Relaxed structures from a DFT study of Te on Si's site next to interstitial Cl in Si (Fd-3m)

They can include metastable forms and reference structures, such as a clean host or a free molecule. Learned potentials proposed many of the starting structures, and made any amorphous part.

A periodic cell (ClSi255Te, charge +1), relaxed in HSE06:
257
Lattice="-10.8781 10.8781 10.8781 10.8781 -10.8781 10.8781 10.8781 10.8781 -10.8781" pbc="T T T"
Si 9.519 9.546 -9.491
Si 10.87 8.16 -8.15
Si 8.157 10.894 -8.144
Si 9.514 6.797 -6.795
Si 6.803 9.517 -6.796
Si 12.23 9.515 -6.794
Si 5.442 5.438 -5.435
Si 13.581 8.148 -5.437
Si 8.159 8.156 -5.435
Si 5.449 10.873 -5.432
Si 9.514 4.077 -4.078
Si 6.806 6.791 -4.075
Si 12.227 6.794 -4.074
Si 4.099 9.51 -4.068
Si 9.519 9.519 -4.08
Si 6.808 12.233 -4.078
Si 4.117 14.976 -4.065
Si 16.321 2.719 -2.721
Si 2.72 5.44 -2.718
Si 8.161 5.432 -2.714
Si 13.599 5.44 -2.721
Si 5.453 8.147 -2.712
Si 10.877 8.162 -2.72
Si 8.164 10.875 -2.716
Si 5.456 13.587 -2.714
Si 2.723 16.319 -2.72
Si 2.832 10.845 -2.606
Si 1.359 4.083 -1.358
Si 6.795 4.075 -1.357
Si 12.238 4.079 -1.364
Si 4.082 6.795 -1.356
Si 9.517 6.805 -1.362
Si 6.807 9.516 -1.354
Si 6.809 14.942 -1.365
Si 4.076 17.674 -1.362
Si 1.362 9.507 -1.349
Si 4.146 12.242 -1.293
Si 1.379 14.974 -1.325
Si 16.319 0.006 0.004
Si 2.717 2.721 0.002
Si 8.152 2.691 -0.013
Si 13.612 2.729 -0.012
Si 0.002 5.44 0
Si 5.442 5.434 0.007
Si 10.885 5.449 -0.011
Si 2.72 8.147 0.009
Si 8.164 8.158 0.005
Si 0.005 10.873 0.004
Si 5.481 10.87 0.043
Si 2.728 13.588 0.018
Si -0.011 16.324 0.016
Si 5.424 16.283 -0.02
Si 2.682 19.02 -0.021
Si 6.675 1.33 1.223
Si 12.268 1.333 1.334
Si 9.486 4.104 1.333
Si 14.98 4.091 1.348
Si 12.247 6.819 1.348
Si 14.963 -1.359 1.361
Si 1.355 1.363 1.359
Si 17.682 1.366 1.358
Si -1.358 4.082 1.358
Si 4.091 4.069 1.368
Si 1.365 6.789 1.366
Si 6.798 6.803 1.362
Si -1.357 9.516 1.36
Si 4.081 9.515 1.364
Si 9.523 9.522 1.359
Si 1.358 12.23 1.366
Si 6.824 12.238 1.385
Si 4.075 14.943 1.372
Si 1.343 17.671 1.37
Si 7.7 -0.453 2.304
Si 11.106 2.949 2.558
Si 10.853 -2.724 2.726
Si 16.317 -2.719 2.726
Si 2.703 -0.012 2.711
Si 13.624 0.012 2.731
Si 0 2.723 2.72
Si 5.444 2.68 2.72
Si 16.329 2.73 2.715
Si -2.713 5.444 2.716
Si 2.727 5.431 2.725
Si 8.17 5.462 2.732
Si 13.712 5.553 2.681
Si 0.005 8.156 2.719
Si 5.438 8.157 2.725
Si 10.888 8.169 2.715
Si -2.714 10.883 2.716
Si 2.721 10.873 2.724
Si 8.171 10.876 2.732
Si -0.025 13.572 2.718
Si 5.442 13.59 2.728
Si 2.648 16.247 2.716
Si -2.724 16.318 2.724
Si 6.563 -1.599 3.997
Cl 8.449 0.533 3.966
Si 14.962 -4.08 4.084
Si 12.258 -1.365 4.061
Si 4.062 1.344 4.073
Si -1.357 1.366 4.084
Si 14.984 1.373 4.09
Si -4.069 4.084 4.076
Si 1.362 4.078 4.08
Si 6.798 4.091 4.062
Si 12.398 4.237 4.067
Si -1.355 6.799 4.078
Si 4.078 6.801 4.084
Si 9.532 6.822 4.089
Si -4.058 9.539 4.081
Si 1.36 9.516 4.081
Si 6.796 9.521 4.081
Si -1.369 12.228 4.084
Si 4.078 12.233 4.083
Si 1.315 14.912 4.087
Si -4.081 14.957 4.081
Si 6.795 14.95 4.085
Si 3.966 17.566 4.097
Te 10.394 2.224 4.884
Si 8.125 -2.727 5.383
Si 13.605 -2.723 5.448
Si -0.001 0.003 5.442
Si 5.431 -0.037 5.389
Si -2.718 2.716 5.435
Si 2.718 2.717 5.437
Si 0.003 5.439 5.438
Si 5.437 5.442 5.445
Si -5.418 5.452 5.433
Si -2.711 8.162 5.435
Si 2.718 8.16 5.444
Si 8.153 8.167 5.444
Si -5.435 10.886 5.435
Si 0 10.876 5.44
Si 5.437 10.878 5.443
Si 10.87 10.879 5.431
Si -2.721 13.597 5.44
Si 2.715 13.59 5.44
Si -0.008 16.312 5.441
Si 5.427 16.303 5.44
Si 13.649 2.745 5.454
Si 10.907 5.489 5.453
Si 11.116 -0.111 5.675
Si 8.054 2.972 5.694
Si 9.519 -6.798 6.799
Si 14.955 -6.796 6.797
Si 6.792 -4.077 6.787
Si 12.234 -4.08 6.797
Si 4.077 -1.364 6.79
Si 9.48 -1.37 6.792
Si 6.782 1.331 6.8
Si 1.36 1.361 6.798
Si -1.354 4.066 6.786
Si 4.078 4.076 6.797
Si -4.067 6.8 6.793
Si 1.361 6.798 6.8
Si 6.791 6.816 6.808
Si 12.258 6.836 6.813
Si -1.356 9.516 6.798
Si 4.073 9.525 6.803
Si 9.512 9.526 6.798
Si -4.083 12.242 6.797
Si 1.359 12.233 6.8
Si 6.799 12.238 6.798
Si 4.074 14.948 6.804
Si 12.411 1.369 6.961
Si 9.538 4.259 6.972
Si 8.161 -5.433 8.147
Si -2.72 5.412 8.134
Si -5.45 8.146 8.139
Si -2.727 10.871 8.148
Si 10.877 -8.156 8.159
Si 5.44 -2.716 8.151
Si 10.872 -2.721 8.151
Si 2.722 0.003 8.15
Si 8.165 0.011 8.17
Si 0.003 2.72 8.159
Si 5.432 2.717 8.16
Si 10.904 2.741 8.204
Si 2.72 5.44 8.16
Si -0.002 8.155 8.159
Si 5.429 8.171 8.164
Si 10.866 8.174 8.163
Si 2.715 10.881 8.164
Si 8.156 10.884 8.161
Si -5.446 13.596 8.156
Si 0.002 13.598 8.152
Si 8.126 5.554 8.275
Si 9.516 -9.513 9.518
Si 6.807 -6.794 9.507
Si 4.082 -4.076 9.513
Si 9.519 -4.08 9.517
Si 1.363 -1.352 9.509
Si 6.798 -1.359 9.516
Si -1.355 1.358 9.518
Si 4.074 1.361 9.522
Si 9.528 1.369 9.531
Si 1.362 4.08 9.52
Si 6.788 4.083 9.532
Si -1.359 6.754 9.479
Si 4.076 6.801 9.522
Si -4.096 9.503 9.49
Si 1.358 9.517 9.523
Si 6.797 9.526 9.523
Si 12.22 9.528 9.511
Si -6.861 12.242 9.464
Si -1.363 12.234 9.498
Si 4.087 12.238 9.515
Si 9.522 6.867 9.588
Si -2.751 8.081 10.807
Si -5.543 10.842 10.782
Si 10.872 -10.87 10.881
Si 8.161 -8.152 10.875
Si 5.454 -5.433 10.864
Si 2.725 -2.706 10.864
Si 8.163 -2.716 10.874
Si 0.005 0.001 10.876
Si 5.44 0.005 10.874
Si -2.712 2.713 10.881
Si 2.718 2.723 10.881
Si 8.153 2.723 10.882
Si 0 5.439 10.881
Si 5.429 5.442 10.888
Si 2.717 8.163 10.885
Si 8.151 8.203 10.923
Si -0.021 10.877 10.868
Si -1.368 9.417 12.135
Si 6.807 -4.074 12.234
Si 4.084 -1.353 12.235
Si 1.36 1.361 12.238
Si 6.797 1.361 12.239
Si -1.356 4.075 12.237
Si 4.072 4.084 12.245
Si 9.51 4.077 12.244
Si -4.107 6.752 12.217
Si 1.356 6.807 12.244
Si 6.796 6.801 12.244
Si -6.85 9.489 12.214
Si -5.63 7.968 13.54
Si 5.478 -2.68 13.59
Si 2.724 0.006 13.594
Si 0.002 2.719 13.599
Si 5.438 2.723 13.598
Si -2.73 5.423 13.59
Si 2.715 5.445 13.604
Si 4.145 -4.014 14.964
Si 1.364 -1.351 14.954
Si -1.358 1.363 14.959
Si 4.08 1.364 14.956
Si 1.359 4.08 14.957
Si -1.371 6.779 14.952
Si 2.733 -2.699 16.312
Si -2.718 2.719 16.32
Si 2.718 2.721 16.315
Si 0 5.435 16.316
Si 4.081 -1.347 17.671
Si 1.34 1.366 17.657
Si 2.682 -0.001 19.002

A periodic cell (ClSi255Te, charge +1), relaxed in DD-r2SCAN (8.5% exact exchange):
257
Lattice="-10.8755 10.8755 10.8755 10.8755 -10.8755 10.8755 10.8755 10.8755 -10.8755" pbc="T T T"
Si 9.516 9.544 -9.489
Si 10.867 8.159 -8.149
Si 8.155 10.892 -8.142
Si 9.512 6.795 -6.794
Si 6.801 9.515 -6.794
Si 12.227 9.513 -6.793
Si 5.44 5.436 -5.435
Si 13.578 8.146 -5.436
Si 8.157 8.154 -5.434
Si 5.448 10.87 -5.431
Si 9.512 4.076 -4.077
Si 6.804 6.789 -4.074
Si 12.224 6.792 -4.074
Si 4.098 9.507 -4.067
Si 9.517 9.516 -4.079
Si 6.807 12.23 -4.078
Si 4.118 14.973 -4.063
Si 2.719 5.439 -2.718
Si 8.159 5.43 -2.714
Si 13.595 5.439 -2.721
Si 5.452 8.144 -2.712
Si 10.874 8.159 -2.72
Si 8.162 10.872 -2.716
Si 5.455 13.584 -2.713
Si 2.723 16.316 -2.719
Si 2.83 10.843 -2.607
Si 1.358 4.082 -1.359
Si 6.793 4.073 -1.357
Si 12.234 4.077 -1.364
Si 4.081 6.792 -1.356
Si 9.515 6.803 -1.362
Si 6.805 9.514 -1.354
Si 6.808 14.938 -1.365
Si 4.075 17.67 -1.362
Si 1.362 9.505 -1.349
Si 4.144 12.239 -1.294
Si 1.38 14.972 -1.323
Si 16.315 0.007 0.003
Si 2.715 2.72 0.001
Si 8.148 2.687 -0.014
Si 13.609 2.728 -0.013
Si 0.001 5.44 -0.001
Si 5.441 5.432 0.007
Si 10.88 5.446 -0.011
Si 2.72 8.145 0.008
Si 8.162 8.156 0.005
Si 0.005 10.87 0.003
Si 5.479 10.867 0.041
Si 2.729 13.584 0.019
Si -0.012 16.32 0.016
Si 5.423 16.279 -0.021
Si 2.679 19.014 -0.023
Si 6.664 1.322 1.21
Si 12.264 1.334 1.334
Si 9.482 4.099 1.333
Si 14.976 4.09 1.348
Si 12.244 6.816 1.347
Si 14.96 -1.359 1.36
Si 1.354 1.363 1.358
Si 17.678 1.366 1.357
Si -1.357 4.081 1.357
Si 4.091 4.066 1.367
Si 1.365 6.787 1.365
Si 6.797 6.8 1.361
Si -1.356 9.513 1.359
Si 4.08 9.513 1.363
Si 9.521 9.52 1.358
Si 1.358 12.227 1.365
Si 6.822 12.235 1.383
Si 4.075 14.94 1.372
Si 1.341 17.666 1.37
Si 7.696 -0.454 2.296
Si 11.102 2.947 2.557
Si 10.851 -2.723 2.725
Si 16.314 -2.717 2.725
Si 2.703 -0.012 2.709
Si 13.62 0.012 2.729
Si 0 2.722 2.719
Si 5.446 2.676 2.716
Si 16.325 2.729 2.713
Si -2.712 5.443 2.714
Si 2.727 5.428 2.723
Si 8.167 5.459 2.731
Si 13.706 5.55 2.681
Si 0.005 8.153 2.718
Si 5.437 8.155 2.724
Si 10.885 8.166 2.714
Si -2.713 10.88 2.714
Si 2.72 10.871 2.723
Si 8.169 10.873 2.73
Si -0.024 13.57 2.717
Si 5.441 13.587 2.727
Si 2.649 16.245 2.715
Si -2.724 16.314 2.723
Cl 8.42 0.599 3.921
Si 6.566 -1.595 3.994
Si 14.959 -4.08 4.082
Si 12.256 -1.366 4.059
Si 4.063 1.343 4.071
Si -1.356 1.366 4.082
Si 14.981 1.372 4.088
Si -4.068 4.083 4.074
Si 1.362 4.077 4.078
Si 6.797 4.088 4.062
Si 12.394 4.234 4.068
Si -1.354 6.797 4.076
Si 4.077 6.799 4.082
Si 9.529 6.82 4.088
Si -4.058 9.536 4.079
Si 1.36 9.514 4.079
Si 6.795 9.518 4.08
Si -1.368 12.225 4.082
Si 4.077 12.231 4.081
Si 1.316 14.91 4.085
Si 6.794 14.947 4.083
Si -4.08 14.953 4.079
Si 3.967 17.565 4.094
Te 10.392 2.218 4.882
Si 8.124 -2.726 5.38
Si 13.603 -2.724 5.446
Si -0.001 0.003 5.44
Si 5.43 -0.036 5.389
Si -2.717 2.716 5.434
Si 2.719 2.716 5.435
Si 0.003 5.437 5.436
Si 5.435 5.441 5.442
Si -5.416 5.45 5.43
Si -2.71 8.16 5.433
Si 2.717 8.158 5.442
Si 8.15 8.164 5.442
Si -5.434 10.884 5.433
Si 0 10.873 5.437
Si 5.436 10.876 5.441
Si 10.866 10.876 5.427
Si -2.721 13.594 5.438
Si 2.714 13.587 5.438
Si -0.008 16.308 5.439
Si 5.426 16.3 5.438
Si 13.65 2.745 5.454
Si 10.906 5.492 5.454
Si 11.114 -0.116 5.672
Si 8.051 2.98 5.701
Si 9.516 -6.796 6.796
Si 14.951 -6.795 6.794
Si 6.79 -4.075 6.784
Si 12.231 -4.079 6.794
Si 4.076 -1.364 6.788
Si 9.478 -1.369 6.789
Si 6.78 1.335 6.8
Si 1.36 1.361 6.796
Si -1.354 4.066 6.784
Si 4.076 4.075 6.795
Si -4.065 6.798 6.789
Si 1.361 6.796 6.797
Si 6.789 6.814 6.806
Si 12.257 6.836 6.812
Si -1.355 9.514 6.795
Si 4.072 9.522 6.801
Si 9.509 9.524 6.795
Si -4.082 12.239 6.795
Si 1.359 12.23 6.797
Si 6.797 12.235 6.796
Si 4.073 14.945 6.801
Si 12.407 1.369 6.958
Si 9.54 4.261 6.974
Si 8.158 -5.431 8.144
Si 5.439 -2.715 8.148
Si 10.869 -2.72 8.148
Si 2.721 0.003 8.148
Si -2.719 5.411 8.132
Si -5.449 8.143 8.134
Si -2.727 10.868 8.145
Si 0.002 13.594 8.15
Si 10.874 -8.154 8.156
Si 8.163 0.013 8.167
Si 0.003 2.719 8.157
Si 5.43 2.717 8.16
Si 10.904 2.741 8.207
Si 2.719 5.439 8.157
Si -0.002 8.154 8.156
Si 5.427 8.169 8.162
Si 10.863 8.173 8.161
Si 2.714 10.879 8.161
Si 8.154 10.881 8.159
Si -5.446 13.593 8.152
Si 5.442 13.594 8.154
Si 8.124 5.553 8.273
Si 9.514 -9.511 9.515
Si 6.805 -6.792 9.504
Si 4.081 -4.075 9.51
Si 9.516 -4.078 9.514
Si 1.362 -1.352 9.506
Si 6.797 -1.358 9.513
Si -1.354 1.358 9.515
Si 4.072 1.361 9.52
Si 9.526 1.369 9.53
Si 1.361 4.08 9.517
Si 6.787 4.083 9.53
Si -1.359 6.754 9.476
Si 4.075 6.8 9.519
Si -4.097 9.499 9.484
Si 1.358 9.515 9.519
Si 6.796 9.524 9.52
Si 12.216 9.526 9.508
Si -6.864 12.24 9.456
Si -1.363 12.23 9.495
Si 4.087 12.236 9.512
Si 9.519 6.866 9.585
Si -2.751 8.081 10.804
Si -5.551 10.837 10.769
Si 10.869 -10.867 10.878
Si 8.159 -8.15 10.871
Si 5.453 -5.431 10.86
Si 2.723 -2.706 10.861
Si 8.161 -2.715 10.87
Si 0.005 0.001 10.873
Si 5.438 0.005 10.871
Si -2.711 2.713 10.878
Si 2.716 2.722 10.878
Si 8.151 2.722 10.879
Si 0 5.438 10.877
Si 5.427 5.441 10.886
Si 2.717 8.161 10.881
Si 8.149 8.201 10.92
Si -0.021 10.875 10.864
Si -1.366 9.416 12.133
Si 6.805 -4.073 12.23
Si 4.082 -1.353 12.231
Si 1.359 1.361 12.234
Si 6.795 1.361 12.235
Si -1.356 4.074 12.233
Si 4.071 4.082 12.242
Si 9.507 4.076 12.241
Si -4.106 6.75 12.213
Si 1.356 6.805 12.24
Si 6.795 6.801 12.241
Si -6.851 9.486 12.208
Si -5.625 7.97 13.535
Si 5.476 -2.68 13.586
Si 2.723 0.006 13.59
Si 0.001 2.718 13.595
Si 5.436 2.722 13.594
Si -2.73 5.422 13.586
Si 2.714 5.443 13.6
Si 1.363 -1.35 14.949
Si -1.37 6.777 14.947
Si 4.143 -4.014 14.959
Si -1.359 1.362 14.954
Si 4.079 1.363 14.951
Si 1.359 4.079 14.952
Si 2.733 -2.697 16.306
Si -2.717 2.718 16.315
Si 2.717 2.721 16.309
Si 0 5.434 16.311
Si 1.337 1.366 17.65
Si 4.08 -1.346 17.665
Si 2.678 -0.001 18.994
